Computed values

zinc blende GeSi in F-43m, N on the Ge site (N_{Ge}) | DD-RSH-CAM | distance from the N atom to its nearest neighbour, Si (charge +1): 2.04 Å | displacement of the N atom from the lattice site (charge +1): 0.01 Å | distance from the N atom to its nearest neighbour, Si (charge 0): 1.84 Å | displacement of the N atom from the lattice site (charge 0): 0.51 Å | distance from the N atom to its nearest neighbour, Si (charge -1): 1.80 Å | displacement of the N atom from the lattice site (charge -1): 0.71 Å